Q: What does PBEsol+D3 give for Cd3ZnTe2Se2 (Cmm2)?
A: The energy relative to the composition-weighted average of Cd₃ZnSe₄ and Cd₃ZnTe₄ in their P4̄3m forms is 15.16 meV atom⁻¹.